First-principles data

DFT (r2SCAN) gives Ge replacing Al complexed with Ga replacing Al (GeAl–GaAl) in corundum (Al2O3) (defect charge of -1) (remark: such values missed their lab check, which had only other elements) an Al 2p ΔBE (initial state, defective minus perfect crystal, 2-atom average at 2.9 Å from the defect center) of -0.48 eV and an Al 2p ΔBE (initial state, defective minus perfect crystal, 3-atom average at 3.0 Å from the defect center) of -0.47 eV. DFT (r2SCAN) gives Y on Al's site next to interstitial N in wurtzite AlN in P63mc (charge -3) (remark: such values missed their lab check, which had only other elements) an initial-state Al 2p core-level binding energy shift relative to the pristine crystal, averaged over 3 atoms at 2.3 Å from the defect center (lower value of 2 inequivalent site types at that distance) of -1.60 eV, an initial-state ΔEB(Al 2p) w.r.t. perfect crystal (one atom at r = 2.3 Å from defect center, higher-valued of 2 site types at this r) of -1.53 eV, an initial-state Al 2p core-level shift ΔEB with respect to the perfect crystal for the atom at 3.1 Å from the defect centre of -1.51 eV, an initial-state Al 2p core-level shift ΔEB with respect to the perfect crystal for the atom at 3.4 Å from the defect centre of -1.34 eV and an Al 2p ΔBE (initial state, defective minus perfect crystal, 2-atom average at 4.7 Å from the defect center) of -1.94 eV.